K2S2O5 in P21/m, (010) surface, 12.3 Å film; DFT-LDA; electron affinity χ: 2.52 eV
NiSrF4 in No. 36, (010)-oriented surface, 7.2 Å thick film; r2SCAN meta-GGA (remark: not the ground state); electron affinity χ: 3.52 eV
Cu2TlCsCl4 in No. 23, (100)-oriented surface, 7.4 Å thick film; r2SCAN meta-GGA; electron affinity χ: 2.35 eV
rhombohedral barium bismuth oxide, (10-10)-oriented surface, 3.6 Å thick film; HSE06 hybrid DFT (remark: doubtful: this k-mesh is coarse for a metal); electron affinity χ: 3.46 eV